| Formula | Space group | Method | Compression modulus [GPa] |
|---|---|---|---|
| LiGaAsCl | I212121 | PBE | 26 |
| antiperovskite Cr3GaN | Pm-3m | PET-OMat-S (machine-learned potential) | 196 |